{"compound": "chlorine transfer from adsorbed SiClN(CH₃)₂ to the Si-terminated HfSi(210) surface (b < c < a setting) to form adsorbed SiN(CH₃)₂", "method": "r2SCAN+rVV10//rev-vdW-DF2", "remark": "the same calculation in rev-vdW-DF2 missed its lab check", "activation energy from the adsorbed reactant [eV]": 0.20}
{"compound": "elementary step Ru(CH₂CHCH₂)₂* + * → Ru(CH₂CHCH₂)(CH₂CCH₂)* + H* on Ru(0001)", "method": "optB88-vdW//rev-vdW-DF2", "remark": "the same calculation in rev-vdW-DF2 missed its lab check", "activation energy from the adsorbed reactant [eV]": 0.48}